Computed values

With r2SCAN meta-GGA, we obtain for tetragonal Mg2GeS4 [No. 121] a phonon contribution to the Helmholtz free energy (T = 50 K) of 44 meV per atom, a phonon contribution to the Helmholtz free energy (T = 100 K) of 42 meV per atom, a phonon contribution to the Helmholtz free energy (T = 200 K) of 27 meV per atom, a phonon contribution to the Helmholtz free energy (T = 298 K) of 3 meV per atom, a phonon contribution to the Helmholtz free energy (T = 600 K) of -110 meV per atom and a phonon contribution to the Helmholtz free energy (T = 1000 K) of -318 meV per atom.

Calculations on electrons in Mg3BiN [Pm-3m] with HSE06 + spin-orbit coupling yield a 900 K Seebeck coefficient when doped to 1e+18 carriers per cubic centimeter of -482 uV/K, a 900 K Seebeck coefficient when doped to 1e+19 carriers per cubic centimeter of -353 uV/K and a 900 K Seebeck coefficient when doped to 1e+20 carriers per cubic centimeter of -178 uV/K.